Task: estimate the DFT-PBEsol result for the (001) surface of MgPd2 (space group Pnma) (12.2 Å film).
Answer: surface energy γ 1.6 J/m^2